* delta-Ni₅Ga₃, r2SCAN structure, axes c < a < b: r2SCAN + spin-orbit coupling mean Fermi velocity v_F 4.35 ×10⁵ m/s
* Mg₅Ga₂ (No. 72), r2SCAN structure, axes c < a < b: r2SCAN + spin-orbit coupling mean Fermi velocity v_F 8.28 ×10⁵ m/s
* Zr2SnC MAX phase (P63/mmc), r2SCAN structure: HSE06 mean Fermi velocity v_F 8.19 ×10⁵ m/s
* post-perovskite NaIrO₃, r2SCAN structure, axes a < c < b: r²SCAN mean Fermi velocity v_F 3.07 ×10⁵ m/s